Calculated properties

bare Cu(111), C atom (bonded to N and 3 C) of intact adsorbed tBuNH2, coverage 1.14 per nm² by r2SCAN ΔSCF on r2SCAN+rVV10 geometries (remark: not checked against measurements) => initial-state part of the C 1s shift (relative to C bonded to N and 3 C in gaseous tBuNH2, after adding the adsorbate-free surface's work function) 1.79 eV